First-principles data

product adduct in the gas-phase ligand-exchange reaction of TaHCl4 with AlH3 to give TaH2Cl3 and AlH2Cl, multiplicity: singlet / ωB97X-D3(BJ) / Ta–Cl separation for the bond that undergoes scission in the reaction: 4.22 Å / tantalum-chlorine bond order from Mayer analysis for the bond that the reaction breaks: 0.00 / Al–H separation for the bond that undergoes scission in the reaction: 1.72 Å / aluminum-hydrogen bond order from Mayer analysis for the bond that the reaction breaks: 0.40 / r(Ta–H) for the bond made in the reaction: 1.87 Å / Mayer bond index of the Ta-H bond that the reaction creates: 0.53